DFT results

ScAl3C3 (P63/mmc, #194), native Al interstitial (Al_i), growth conditions most conducive to defect formation
functional: r²SCAN with HSE06 band edges
remark: further charges may be stable
defect formation energy of the +3 charge state for EF at the valence band edge: 1.10 eV
defect formation energy of the +2 charge state for EF at the valence band edge: 1.83 eV
defect formation energy of the +1 charge state for EF at the valence band edge: 2.56 eV
defect formation energy of the 0 charge state for EF at the valence band edge: 3.31 eV

PrCr2B6 (Immm, #71), neutral vacancy on the Cr sublattice (VCr), chromium chemical potential at its upper limit
functional: r²SCAN
formation energy E_f: 2.73 eV

SrO2 (Pnma, #62), vacancy on the Sr sublattice (VSr), reservoirs: phases into which the host would decompose
functional: r²SCAN with HSE06 band edges
remark: further charges may be stable
defect formation energy of the -2 charge state for EF at the valence band edge: 4.33 eV

Zr2Fe3Si (P63/mmc, #194), phosphorus dissolved at low concentration
functional: r²SCAN
remark: it replaces Si; with a chemical potential of -1.6 eV for the replaced atom
heat of solution ΔH_sol from the pure element: -2.00 eV

Sr2Zr3O8 (C2/m, #12), Zr-on-Sr antisite defect (ZrSr), growth conditions most conducive to defect formation
functional: r²SCAN with HSE06 band edges
remark: further charges may be stable
defect formation energy of the +2 charge state for EF at the valence band edge: -7.52 eV
defect formation energy of the +1 charge state for EF at the valence band edge: -2.97 eV

Mg3MoN4 (Pmn21, #31), self-trapped hole polaron
functional: r²SCAN
self-trapping energy: 0.11 eV
height of the level above the top of the valence band: 0.48 eV
distortion energy E_dist: 0.37 eV

RbLiHfS3 (Cmcm), Al on Hf's site
functional: r²SCAN with HSE06 band edges
0–0 transition energy for electron capture starting from charge state 0: 1.81 eV
reorganisation energy λ for electron capture by a centre of charge 0: 1.17 eV
average phonon energy ⟨ħω⟩ for electron trapping at a defect of charge 0: 31 meV
lower-bound Huang-Rhys factor for capture of an electron by the defect with charge 0: 37.8
classical NMP barrier (e⁻ capture, initial charge state 0): 0.09 eV
luminescence peak if a centre of charge 0 captures an electron radiatively: 0.64 eV

Cu2HgSiSe2S2 (C2), (001) surface, ending in half a plane of Hg over Se
functional: r²SCAN
averaged surface energy E_surf: 0.39 J m-2
average of the principal surface stresses (mean of both faces, tension positive): 0.1 N/m

ZnGe(As1−xPx)2 (x = 0.25) (I-42d, #122), random substitutional alloy
functional: r²SCAN
atomic volume: 21.8 Å3/atom

β-Si3N4 (P63/m), Sb on Si's site, in the growth that favours it most
functional: r²SCAN with HSE06 band edges
formation energy with the Fermi level at midgap: 5.17 eV

Ca2MnO4 (I41/acd), (101) surface, ending in O over CaO and Mn, from the bulk band edges
functional: r²SCAN+U
CBM depth below vacuum: 4.42 eV

Sc2CF2 (P-3m1, #164), Zr-for-Sc substitution (ZrSc)
functional: r²SCAN+rVV10 with HSE06 band edges
trap level Et − Ev (0/+1): 1.85 eV
trap depth Ec − Et (0/+1): 0.01 eV

BaSr2Y6O12 (P-6, #174), (10-10) face, terminated by 2 O, with BaY2 beneath, from the bulk band edges
functional: r²SCAN
ionization energy: 6.21 eV

SrRh6SiAs3 (P-6m2, #187), (10-10) face, terminated by a half-occupied layer of As, with Rh beneath
functional: r²SCAN
electron work function: 4.09 eV

CuAu-type NbIr, (001) face, terminated by a half-occupied layer of Ir, with Nb beneath
functional: r²SCAN
surface energy: 3.00 J m-2

Cu5Zn2Ga2 (C2/m, #12), (010) face, Cu5Zn2Ga2-terminated, with Cu5Zn2Ga2 beneath
functional: r²SCAN
electron work function: 4.70 eV